1. direct dissociation of SiC* to adsorbed C and adsorbed Si over Mo(321): optB88-vdW//rev-vdW-DF2 (remark: not checked against measurements) reaction energy with each species adsorbed separately 0.00 eV
2. methylated amorphous SiO<sub>2</sub> with 2.8 Si-CH<sub>3</sub>/nm² and 1.4 OH/nm² (model of SiOCH), reaction PhPO3H2 → C6H6O3P* + H* (by O-H scission, opening one of the surface's Si-O bonds; PhPO3H2 = phenylphosphonic acid), supercell area of 1.45 nm²: optB88-vdW//r2SCAN+rVV10 (remark: not checked against measurements; one patch of a glass that a learned potential made; the slab may have a lower form) reaction energy from the separated reactants to the adsorbed products -0.76 eV
3. Ti(NH<sub>3</sub>)(a) → Ti(NH<sub>2</sub>)(a) + H(a) on TiN(100)-N/Ti: rev-vdW-DF2 (remark: this method puts whole depositions too far uphill) reaction energy with each species adsorbed separately -0.34 eV
4. the reaction Ir(Me-amd)* → Ir(CH3NC(CH3)NCH2)* + H* on Ir(111), Me-amd: N,N'-dimethylacetamidinate: r2SCAN+rVV10//rev-vdW-DF2 (remark: this method puts whole depositions too far uphill) reaction energy with each species adsorbed separately -0.35 eV
5. SiClN(C(CH<sub>3</sub>)(NCH<sub>3</sub>))(CH<sub>3</sub>)* → SiN(C(CH<sub>3</sub>)(NCH<sub>3</sub>))(CH<sub>3</sub>)* + Cl* on the Si-terminated CoSi<sub>2</sub>(111) surface: rev-vdW-DF2 (remark: not checked against measurements) reaction energy with each species adsorbed separately 0.00 eV
6. amorphous Al2O3 with 7.2 OH per nm², reaction [CH3S]* + MoCl5 → Cl* + [CH3S]MoCl4 at a full inhibitor layer of methanethiol (bound by MeSH + OH* → CH3S* + H2O; 4.5 per nm²), 1.11 nm² cell: rev-vdW-DF2//r2SCAN+rVV10 (remark: not checked against measurements; one patch of a glass that a learned potential made; the slab has a lower form) reaction energy to the fully separated products, referenced to the separated reactants -0.85 eV
7. otherwise H-covered Si(001)-2×1 at ε∥ = −3.0%, reaction Cl* + H* → HCl(g) (recombinative desorption) with one atom from each of two neighbouring top atoms that aren't dimerised (SiH-Cl and SiH-H), surface supercell of 2.22 nm²: RPBE//r2SCAN+rVV10 (remark: not checked against measurements) reaction energy to the separated products 0.30 eV, reaction energy to the adsorbed products, before desorption 0.37 eV, desorption energy E<sub>des</sub> (gaseous product) -0.07 eV
8. the reaction AlH2F* → AlHF* + H* on Al-terminated RuAl(100): optB88-vdW//rev-vdW-DF2 (remark: this method puts whole depositions too far uphill) reaction energy with each species adsorbed separately 0.49 eV
9. dissociation of adsorbed SiF<sub>2</sub>CH<sub>3</sub> into SiFCH<sub>3</sub>* and F* on Si-terminated NiSi<sub>2</sub>(111): RPBE//rev-vdW-DF2 (remark: not checked against measurements) reaction energy with each species adsorbed separately 0.33 eV
10. bare ruthenium(0001), reaction Hf(NEtMe)4 → C12H31HfN4* + H* (by C-H scission; Hf(NEtMe)4 = tetrakis(ethylmethylamido)hafnium) at a full inhibitor layer of (dimethylamino)trimethylsilane (bound by SiMe3(NMe2) → SiC5H14N* + ½ H2; 1.9 per nm²), less one molecule per cell,, supercell area of 1.57 nm²: optB88-vdW//r2SCAN+rVV10 (remark: not checked against measurements; the inhibitors move aside, over an unknown barrier) reaction energy from the separated reactants to the adsorbed products -2.60 eV
11. reaction Ni(CH2CHCH2)(Cp)* → Ni(CH2CHCH)(Cp)* + H* on Ni/Si-terminated NiSi(111): rev-vdW-DF2 (remark: this method puts whole depositions too far uphill) reaction energy with each species adsorbed separately -1.60 eV
12. dissociation of adsorbed SiH<sub>2</sub>CH<sub>3</sub> into SiHCH<sub>3</sub>* and H* on Si-terminated NbSi<sub>2</sub>(10-12): optB88-vdW//rev-vdW-DF2 (remark: not checked against measurements) reaction energy with each species adsorbed separately -0.35 eV
13. loss of one H atom from adsorbed COH to the Co(0001) surface, leaving CO* and H*: RPBE//rev-vdW-DF2 (remark: not checked against measurements) reaction energy with each species adsorbed separately -0.91 eV
14. AlBr<sub>2</sub>Cl(a) → AlBr<sub>2</sub>(a) + Cl(a) on Al<sub>3</sub>Sc(111)-Al/Sc: RPBE//rev-vdW-DF2 (remark: this method puts whole depositions too far uphill) reaction energy with each species adsorbed separately -0.15 eV
15. loss of one O atom from adsorbed OC(O)CC(O)CF<sub>2</sub>O to the Cu(111) surface, leaving CF<sub>2</sub>C(O)CC(O)O* and O*: rev-vdW-DF2 (remark: not checked against measurements) reaction energy with each species adsorbed separately 1.15 eV
16. a-Ta<sub>2</sub>O<sub>5</sub> (4.7 OH/nm²), reaction O-H* + RuCpEt(CO)2 → O-Ru(C5H5)(CO)2* + C2H6 (RuCpEt(CO)2 = dicarbonyl(cyclopentadienyl)(ethyl)ruthenium), supercell area of 1.27 nm²: HSE06-D3(BJ)//r2SCAN+rVV10 (remark: not checked against measurements; one patch of a glass that a learned potential made; the slab has a lower form) reaction energy from the separated reactants to the adsorbed products -1.69 eV, reaction energy to the fully separated products, referenced to the separated reactants -1.40 eV, energy of the separated products relative to the separated reactants, with surface annealing -1.53 eV, desorption energy E<sub>des</sub> of the gas-phase product 0.29 eV
17. reaction Rh(MeCp)* + H* → Rh* + MeCpH* on Rh(111), MeCpH: 1-methylcyclopentadiene: RPBE//rev-vdW-DF2 (remark: this method puts whole depositions too far uphill) reaction energy with each species adsorbed separately 1.34 eV
18. formation of SiBr<sub>3</sub>* and CH<sub>3</sub>* from SiBr<sub>3</sub>CH<sub>3</sub>* on (10-11)-oriented hexagonal MoSi<sub>2</sub> with a terminating Si layer: RPBE//rev-vdW-DF2 (remark: not checked against measurements; the surface itself rearranges) reaction energy with each species adsorbed separately 0.18 eV
19. AlN(0001) with θ(NH<sub>2</sub>) = 0.75 and θ(NH<sub>3</sub>) = 0.25 per top-layer Al atom, reaction Ru(PhEt)(Et-chd) → Ru(PhEt)* + Et-chd (Ru(PhEt)(Et-chd) = (1-ethyl-1,4-cyclohexadiene)(ethylbenzene)ruthenium), supercell area of 1.00 nm²: rev-vdW-DF2//r2SCAN+rVV10 (remark: not checked against measurements; the polar slab has an unscreened field; the product isn't quite the equation's) reaction energy to the fully separated products, referenced to the separated reactants 1.73 eV
20. cleavage of SiH<sub>3</sub>CH<sub>3</sub>* into CH<sub>3</sub>* and SiH<sub>3</sub>* on IrSi(011) terminated by Si (axis convention b < a < c): RPBE//rev-vdW-DF2 (remark: not checked against measurements) reaction energy with each species adsorbed separately -1.30 eV
21. a-Si<sub>3</sub>N<sub>4</sub> with an areal density of 4.3 per nm² for NH<sub>2</sub> and 4.3 per nm² for NH, reaction C2F3O2* + H* → CF3COOH at a full inhibitor layer of CF3COOH (bound by CF3COOH + NH2* → C2O2F3* + NH3; 3.4 per nm²), supercell area of 1.16 nm²: optB88-vdW//r2SCAN+rVV10 (remark: r2SCAN+rVV10 missed its lab check on layers' densities and losses; its edge-sharing tetrahedra may be unusually reactive; one patch of a glass that a learned potential made; the slab has a lower form) reaction energy to the separated products 3.72 eV
22. reaction Rh(C2H4)2(Cp)* + H* → Rh(C2H4)2* + CpH* on Si-terminated MnP-type RhSi(011) (axes b < a < c): rev-vdW-DF2 (remark: this method puts whole depositions too far uphill) reaction energy with each species adsorbed separately -2.18 eV
23. amorphous HfO2 with 6.7 OH per nm², reaction O-H* + Hf(NMe2)4 → O-Hf(NMe2)3* + HNMe2 (Hf(NMe2)4 = tetrakis(dimethylamido)hafnium) at a full inhibitor layer of benzenethiol (bound by PhSH + OH* → C6H5S* + H2O; 4.2 per nm²), less one molecule per cell,, 1.19 nm² cell: r2SCAN+rVV10 (remark: not checked against measurements; a surface atom is drawn up, over an unknown barrier; one patch of a glass that a learned potential made) reaction energy from the separated reactants to the adsorbed products -0.60 eV
24. bare TiSi<sub>2</sub>(001) in the C54 phase, reaction Ru(tmm)(CO)3 → Ru(tmm)(CO)2* + CO* (Ru(tmm)(CO)3 = tricarbonyl(trimethylenemethane)ruthenium) at a full inhibitor layer of 3-hexyne (bound by hexyne → C6H9* + H*; 2.6 per nm²), supercell area of 1.57 nm²: optB88-vdW//r2SCAN+rVV10 (remark: not checked against measurements; the slab has a lower form) reaction energy from the separated reactants to the adsorbed products 0.05 eV